Simulation summary

crystal	case	functional	remark	integrated spin density on the atoms of reactant 1
the transition state of the gas-phase oxygen transfer Ir(EtCp) + N2O → IrO(EtCp) + N2	triplet path	ωB97X-D3(BJ)	-	1.07
the product complex of the gas-phase ligand exchange RhF6 + Al(CH3)3 → Rh(CH3)F5 + Al(CH3)2F	quartet	ωB97X-D3(BJ)	-	2.08
the product complex of the gas-phase ligand exchange IrF6 + Al(CH3)3 → Ir(CH3)F5 + Al(CH3)2F	quartet	ωB97X-D3(BJ)	-	2.03
precursor complex in the gas-phase ligand metathesis of IrCl₃ with Si₂H₆ giving IrHCl₂ and SiH₃SiH₂Cl	total spin 1	ωB97X-D3(BJ)	-	1.63
transition state of the gas-phase reaction CoCp2 + Si(NH2)4 → Co(NHSi(NH2)3)Cp + CpH	doublet path; second reactant: a molecular model of an amino group; surface modeled: silicon nitride	ωB97X-D3(BJ)	another of the model's groups binds in the highest saddle, which may lie too low	1.00
activated complex through which RhF₆ and AlCl₃ exchange ligands in the gas phase to form RhClF₅ and AlCl₂F	quartet path, step 1 of 2	ωB97X-D3(BJ)	-	1.01
reactant complex of the gas-phase reaction CoCp(CO) + Si(OH)(CH3)(OSiH3)2 → CoH(OSi(CH3)(OSiH3)2)Cp(CO)	triplet; second reactant: a molecular model of a silanol beside a methyl; surface modeled: a low-k organosilicate	ωB97X-D3(BJ)	-	1.92
the product complex of the gas-phase silylation IrCl3 + Si2H6 → Ir(SiH3)Cl2 + SiH3Cl	triplet	ωB97X-D3(BJ)	-	1.78